wurtzite AlN, ruthenium on the aluminum site, charge -2, spin 3/2, about C3v symmetry, nucleus: Al with 4 N at 1.82 to 1.93 Å, 2.91 Å from the atom with the most spin, mean of 3 alike
functional: HSE06
remark: the isotropic part lacks core polarization
aluminum-27 A-tensor principal value closest to zero: 2.06 MHz
aluminum-27 A-tensor principal value ranked second by magnitude: 2.53 MHz
²⁷Al principal hyperfine constant Aii (largest in magnitude): 4.27 MHz

alpha-Al2O3 (R-3c), palladium on the aluminum site, charge -1, spin 1, about C3 symmetry, nucleus: Al with 6 O at 1.79 to 2.01 Å, 3.22 Å from the atom with the most spin, mean of 3 alike
functional: HSE06
remark: the isotropic part lacks core polarization
aluminum-27 A-tensor principal value closest to zero: -0.69 MHz
aluminum-27 A-tensor principal value ranked second by magnitude: -1.85 MHz
²⁷Al principal hyperfine constant Aii (largest in magnitude): -2.25 MHz